When InAl2NP2 (space group Imm2) is calculated with r2SCAN+D4, the formation energy is -0.68 eV per atom.